[r2SCAN+U+rVV10] titanous chloride (TiCl3) (P31): Ti 3d orbital occupancy per atom = 2.4, centre of gravity of the occupied Ti 3d states with respect to the top of the valence band = -2.50 eV, Cl 3p orbital occupancy per atom = 5.4, centre of gravity of the occupied Cl 3p states with respect to the top of the valence band = -3.18 eV
[r2SCAN] NiAsP (Pmn21): P 3p orbital occupancy per atom = 3.5, barycentre of the filled part of the P 3p band referenced to the Fermi energy = -4.13 eV
[r2SCAN] Ti2V4Al3C3 (C2/c): C 2p orbital occupancy per atom = 3.3, barycentre of the filled part of the C 2p band referenced to the Fermi energy = -4.25 eV
[r2SCAN] PdGeIrO6 (P-31c): Pd 4d orbital occupancy per atom = 8.1, barycentre of the filled part of the Pd 4d band referenced to the Fermi energy = -3.66 eV, Ge 4s orbital occupancy per atom = 0.6, barycentre of the filled part of the Ge 4s band referenced to the Fermi energy = -8.57 eV, Ge 4p orbital occupancy per atom = 0.9, barycentre of the filled part of the Ge 4p band referenced to the Fermi energy = -6.31 eV
[r2SCAN] NbPd9Ga2 (P4/mmm): Nb 4d orbital occupancy per atom = 3.9, barycentre of the filled part of the Nb 4d band referenced to the Fermi energy = -3.31 eV, Pd 4d orbital occupancy per atom = 9.3, barycentre of the filled part of the Pd 4d band referenced to the Fermi energy = -2.94 eV, Ga 4s orbital occupancy per atom = 1.2, barycentre of the filled part of the Ga 4s band referenced to the Fermi energy = -6.33 eV
[r2SCAN] MgFePt6 (P4/mmm): Fe 3d orbital occupancy per atom = 6.4, barycentre of the filled part of the Fe 3d band referenced to the Fermi energy = -4.16 eV, Pt 5d orbital occupancy per atom = 9.0, barycentre of the filled part of the Pt 5d band referenced to the Fermi energy = -3.51 eV
[r2SCAN] Sc4PdAg2Al (R-3m): Al 3p orbital occupancy per atom = 2.9, barycentre of the filled part of the Al 3p band referenced to the Fermi energy = -2.21 eV
[r2SCAN] ScZr6In (P4/mmm): Sc 3d orbital occupancy per atom = 1.7, barycentre of the filled part of the Sc 3d band referenced to the Fermi energy = -1.19 eV, Zr 4d orbital occupancy per atom = 3.1, barycentre of the filled part of the Zr 4d band referenced to the Fermi energy = -1.32 eV, In 5s orbital occupancy per atom = 1.1, barycentre of the filled part of the In 5s band referenced to the Fermi energy = -6.21 eV
[r2SCAN+rVV10] RbKGeSe2S (C2/m): Ge 4p orbital occupancy per atom = 2.2, Se 4p orbital occupancy per atom = 4.9, centre of gravity of the occupied Se 4p states with respect to the top of the valence band = -1.05 eV, S 3p orbital occupancy per atom = 4.7, centre of gravity of the occupied S 3p states with respect to the top of the valence band = -2.41 eV
[r2SCAN+rVV10] Cs2RbBr3 (P-3m1): Cs 5p orbital occupancy per atom = 6.0, centre of gravity of the occupied Cs 5p states with respect to the top of the valence band = -6.26 eV, Rb 4p orbital occupancy per atom = 6.0, centre of gravity of the occupied Rb 4p states with respect to the top of the valence band = -8.69 eV, Br 4p orbital occupancy per atom = 5.8, centre of gravity of the occupied Br 4p states with respect to the top of the valence band = -0.30 eV
[r2SCAN] LaGa3(BO3)4 (R32): Ga 4p orbital occupancy per atom = 0.8, centre of gravity of the occupied Ga 4p states with respect to the top of the valence band = -4.53 eV, B 2p orbital occupancy per atom = 1.0, centre of gravity of the occupied B 2p states with respect to the top of the valence band = -4.52 eV, O 2p orbital occupancy per atom = 4.9, centre of gravity of the occupied O 2p states with respect to the top of the valence band = -2.90 eV
[r2SCAN+rVV10] Rb2YBiS4 (P2/m): S 3p orbital occupancy per atom = 4.9, centre of gravity of the occupied S 3p states with respect to the top of the valence band = -1.72 eV
[r2SCAN] Ta3Nb (Fm-3m): Ta 5d orbital occupancy per atom = 4.0, barycentre of the filled part of the Ta 5d band referenced to the Fermi energy = -1.66 eV, Nb 4d orbital occupancy per atom = 4.3, barycentre of the filled part of the Nb 4d band referenced to the Fermi energy = -1.73 eV
[r2SCAN] LaAl4Am3O12 (C2): La 5d orbital occupancy per atom = 1.2, centre of gravity of the occupied La 5d states with respect to the top of the valence band = -4.50 eV, La 4f orbital occupancy per atom = 0.2, centre of gravity of the occupied La 4f states with respect to the top of the valence band = -3.52 eV, Al 3p orbital occupancy per atom = 0.6, centre of gravity of the occupied Al 3p states with respect to the top of the valence band = -5.80 eV
[r2SCAN] CaRhGe3 (I4mm): Rh 4d orbital occupancy per atom = 8.5, barycentre of the filled part of the Rh 4d band referenced to the Fermi energy = -2.99 eV, Ge 4s orbital occupancy per atom = 1.5, barycentre of the filled part of the Ge 4s band referenced to the Fermi energy = -8.44 eV, Ge 4p orbital occupancy per atom = 2.8, barycentre of the filled part of the Ge 4p band referenced to the Fermi energy = -3.38 eV
[r2SCAN] Y4N3 (Pm-3m): Y 4d orbital occupancy per atom = 1.6, barycentre of the filled part of the Y 4d band referenced to the Fermi energy = -2.86 eV, N 2p orbital occupancy per atom = 4.2, barycentre of the filled part of the N 2p band referenced to the Fermi energy = -3.41 eV